Calculated properties

compound  system  theory  remark  result
hydroxylated α-cristobalite SiO2(101) with 4.9 single silanols per nm²  reaction O-AlMe(OiPr)* + H2O → O-Al(OH)(OiPr)* + CH4 (co-reactant's ligand exchange; following O-H* + AlMe2(OiPr) → O-AlMe(OiPr)* + CH4; the grafted Al is bonded to one O and one OH of the surface), 1.63 nm² surface cell  transition-state theory on HSE06-D3(BJ)//r²SCAN+rVV10  r2SCAN+rVV10 missed its lab check on barriers; a lower path may exist  log10 of the rate constant of crossing the barrier in s⁻¹ (from the adsorbed state, 300 °C) 2.5; log10 of the rate constant of crossing the barrier in s⁻¹ (from the adsorbed state, 400 °C) 4.1
H-covered Si(110)  reaction GaCl3(g) + H* → GaCl2* + HCl(g) (exchange with a surface group; the two bonds swap partners) at a surface Si atom, 1.25 nm² cell  transition-state theory on rev-vdW-DF2//r²SCAN+rVV10  not checked against measurements; a higher saddle may lie on the way; other bonds change too  log10 of the rate constant of crossing the barrier in s⁻¹ (from the adsorbed state, 800 °C) 7.0; log10 of the rate constant of crossing the barrier in s⁻¹ (from the adsorbed state, 1000 °C) 8.0